First-principles data

When substitutional P on the Mo site in amorphous MoN (site-averaged) is calculated with RPBE on r²SCAN geometries (remark: not checked against measurements; a learned potential made the glass; some hops don't start from their lowest state; some hops end in hardly any well; sites were chosen for an easy hop of the host's atom), the activation barrier for a jump into an adjacent vacant Mo site is 1.04 eV.